## gas-phase reaction PdCp(allyl) + H2 → Pd(allyl)H + CpH
transition-state theory on ωB97M-V//PBE0-D3(BJ) results
remark: not checked against measurements; the saddle lies below the separated products; oxidative addition wasn't searched
log10 of the reaction frequency per molecule (s⁻¹) in 100 Pa of co-reactant at 200 °C: -7.8
log10 of the reaction frequency per molecule (s⁻¹) in 100 Pa of co-reactant at 300 °C: -5.8
log10 of the reaction frequency per molecule (s⁻¹) in 100 Pa of co-reactant at 400 °C: -4.3

## gas-phase reaction Si2H6 + HF → SiH3F + SiH4
transition-state theory on ωB97M-V//PBE0-D3(BJ) results
remark: not checked against measurements; the barrier from the reactants' complex may be much higher
log10 of the reaction frequency per molecule (s⁻¹) in 100 Pa of co-reactant at 200 °C: -12.3
log10 of the reaction frequency per molecule (s⁻¹) in 100 Pa of co-reactant at 300 °C: -9.5
log10 of the reaction frequency per molecule (s⁻¹) in 100 Pa of co-reactant at 400 °C: -7.5